Formula, Symmetry, Case, Method, Remark, Result
AuBaMgSi2, F222, -, MS2, -, density of states within about 0.4 eV of the Fermi level 0.290 states/eV per atom
A15 GeNb3, Pm-3n, "Ir on the Ge site (Ir_Ge), dopant: Ir, 12.5%", r2SCAN, -, density of states within about 0.4 eV of the Fermi level 0.909 states/eV per atom
Ga4V2Zr, I4/mmm, "Ta on the Zr site (Ta_Zr), 1-in-4 replacement", r²SCAN+SOC, -, density of states within about 0.4 eV of the Fermi level 0.458 states/eV per atom
Au3Cu2Mg2, I4mm, -, SCAN+rVV10, -, density of states within about 0.4 eV of the Fermi level 0.299 states/eV per atom
CaCu2Ge2Sc, P-3m1, "Ga on the Ge site (Ga_Ge), dopant: Ga, 25%", LDA, -, density of states within about 0.4 eV of the Fermi level 0.375 states/eV per atom
Ru3PtNi3Ge4, P3m1, "neutral Pt-on-Ni antisite (site 2 of 3), 33-atom cell", r2SCAN, -, density of states within about 0.4 eV of the Fermi level 0.669 states/eV per atom
IrMgNbNi, F-43m, "Ag on the Ir site (Ag_Ir), 1-in-8 replacement", r2SCAN, -, density of states within about 0.4 eV of the Fermi level 0.771 states/eV per atom
AgGa2In, P4/mmm, "neutral Ga-on-Ag antisite (Ga_Ag), periodic cell with 32 atoms", r²SCAN+D3(BJ), -, density of states within about 0.4 eV of the Fermi level 0.342 states/eV per atom
Ga4PtRh, P4/mmm, -, r2SCAN, doubtful, density of states within about 0.4 eV of the Fermi level 0.436 states/eV per atom
CdCu4Ta, F-43m, -, PBEsol, -, density of states within about 0.4 eV of the Fermi level 0.716 states/eV per atom
C2Nb5, P-1, "neutral Nb vacancy (V_Nb) (site 1 of 3), periodic cell with 28 atoms", HSE06, -, density of states within about 0.4 eV of the Fermi level 0.501 states/eV per atom
FeIrRhSc, F-43m, "neutral Ir vacancy (V_Ir), periodic cell with 32 atoms", r2SCAN, -, density of states within about 0.4 eV of the Fermi level 0.581 states/eV per atom; spin polarisation near the Fermi level -48.72 %; net spin moment of the cell 35.34 μB; largest spin moment on one atom 3.480 μB
AgGaMgPt, F-43m, -, TM, doubtful, density of states within about 0.4 eV of the Fermi level 0.325 states/eV per atom
Al3Ba3Ga2, P63/mmc, "K on the Ba site (K_Ba) (14-fold site), 1-in-12 replacement", PBEsol, -, density of states within about 0.4 eV of the Fermi level 0.482 states/eV per atom
Pt3Yb, Pm-3m, -, MS1, -, density of states within about 0.4 eV of the Fermi level 0.731 states/eV per atom
Al9Cu2Pt4, P3m1, "Ga on the Al site (Ga_Al) (site 6 of 9), 1-in-27 replacement", r²SCAN+SOC, -, density of states within about 0.4 eV of the Fermi level 0.185 states/eV per atom
Sc4RhPdGa2, R-3m, -, HSE06, -, density of states within about 0.4 eV of the Fermi level 0.455 states/eV per atom
Sc2S, P63mc, "neutral Sc vacancy (site 1 of 2), 24-atom cell", HSE06, -, density of states within about 0.4 eV of the Fermi level 0.621 states/eV per atom
HfNb2S8Zr, C2/m, "P on the S site (P_S) (site 1 of 4), 1-in-16 replacement", LDA, -, density of states within about 0.4 eV of the Fermi level 0.365 states/eV per atom
NbS3Te3W2, Cm, -, r²SCAN+D3(BJ), -, density of states within about 0.4 eV of the Fermi level 0.323 states/eV per atom
Ba3Pt4Sn4, I-43m, "Sb on the Sn site (Sb_Sn), dopant: Sb, 25%", r2SCAN, -, density of states within about 0.4 eV of the Fermi level 0.512 states/eV per atom
AlCoFe4, P4/mmm, -, optPBE-vdW, -, density of states within about 0.4 eV of the Fermi level 0.905 states/eV per atom; spin polarisation near the Fermi level -35.48 %; largest spin moment on one atom 2.602 μB
AlSb4SnZr10, C2, "neutral Zr vacancy (V_Zr) (6-fold site), periodic cell with 32 atoms", PBEsol, -, density of states within about 0.4 eV of the Fermi level 0.774 states/eV per atom
Pt4InP, P4/mmm, "neutral Pt-on-In antisite, 24-atom cell", r2SCAN, -, density of states within about 0.4 eV of the Fermi level 0.402 states/eV per atom